Calculated properties

Ca6Li2Mg3S12Zr in C2/m | r2SCAN+rVV10 | magnetic moment: 0.00 μB/atom
Cs6Sb3Y in P21/m | r2SCAN+rVV10 | density: 4.32 g/cm³ | energy above competing phases: 64 meV/atom | cohesive energy: 2.42 eV/atom
Co5FeTi2 in P4/mmm | DFT-r2SCAN | bulk modulus: 176 GPa
CuNaTe in P63/mmc | DFT-r2SCAN | bulk modulus: 36 GPa
CrKP in P4/nmm | r2SCAN+rVV10 | shear modulus: 11 GPa | Young's modulus: 28 GPa
O19V12 in P-1 | DFT-r2SCAN | volume: 10.1 Å³/atom
CdGeS4Sr in Ama2 | r2SCAN+rVV10 | formation energy: -1.18 eV/atom
CeBiOS2 in R-3m | r2SCAN+rVV10 | largest atomic moment: 0.89 μB | magnetisation: 0.00 T | lead of parallel spins over the best other order: -4 meV per magnetic atom
ordered Mg0.5Zn0.5O in Pmc21 | HSEsol | magnetic moment: 0.00 μB/atom
zinc-blende cadmium(II) telluride in F-43m | r2SCAN+rVV10 | computed least direct gap: 1.15 eV [observed: band gap = 1.44 eV (298 K)]
Cu16GaO32Y7 in P2 | DFT-HSE06 | formation energy: -1.61 eV/atom
O11Ta2Te2 in C2/c, neutral V_O center, O-rich chemical potentials | DFT-r2SCAN | formation energy: 2.34 eV
Al3SbP2 in P-421m | DFT-HSE06 | computed least direct gap: 1.48 eV | computed band gap with spin-orbit coupling: 1.32 eV
AlBaP3Th in Pnma | DFT-HSE06 | computed least direct gap: 0.81 eV
O40Sc3Ta3Ti10Zn8 in Pm | DFT-r2SCAN | volume: 11.9 Å³/atom
NbPd3Te in Pmmn | DFT-r2SCAN | bulk modulus: 48 GPa
Li2ZnSnS4 in Pc | DFT-r2SCAN | density: 3.16 g/cm³ | energy above competing phases: -18 meV/atom | cohesive energy: 3.52 eV/atom [observed: Li2ZnSnS4 (phase not stated): density = 3.173 g/cm³ (calculated from X-ray cell)]
L10 iron platinum, elements: metals | DFT-r2SCAN | energy of the cheapest swap of two unlike atoms: 0.88 eV
BaNd2S4 (101) in Pnma | r2SCAN+rVV10 | surface energy: 0.80 J/m2
Li7Ba6Cu3MgGe4Si2S24 in P1 | DFT-r2SCAN | volume: 23.1 Å³/atom
AcOI in P4/nmm | r2SCAN+rVV10 | volume: 27.8 Å³/atom
BiRh2Sb in Amm2 | DFT-HSE06 | computed band gap: 0.00 eV
Pd2CuAl in I4/mmm, (213) surface | DFT-r2SCAN | work function: 4.56 eV
HfN2Tm in R-3m | DFT-r2SCAN | resistivity times mean free path: 11.7 10⁻¹⁶ Ω m² | resistivity times mean free path, along the best axis: 10.7 10⁻¹⁶ Ω m² | resistivity times mean free path, along the worst axis: 12.2 10⁻¹⁶ Ω m² | spin polarisation of the current, negative for the minority spin: 0.00 %